DFT results

Ba₂SrTaO₆ in P2₁/c, point defect K_Sr, 1 in 4 / MS-B86bl (remark: doubtful: it includes the strain energy of another functional's geometry) / energy of substitution: 4.80 eV